DFT results

Crystal & Case & Method & Remark & Transition-state energy relative to the separately adsorbed reactants [eV] \\
\hline
reaction acac* + HI* → Hacac* + I* on Mo(110) & Hacac: acetylacetone (enol), acac: acetylacetonate & rev-vdW-DF2 & this method missed its lab check & 0.07 \\
CH$_3$C(CH)CHC(CH)CH$_3$ + O → CH$_3$C(C)CHC(CH)CH$_3$ + OH reaction with all species adsorbed on Ru(10-15) & - & r²SCAN+rVV10//rev-vdW-DF2 & the same calculation in rev-vdW-DF2 missed its lab check & 1.10 \\